Calculated properties

## Ti2Ag (Cmcm)
PBEsol results
magnetic moment: 0.09 μB per atom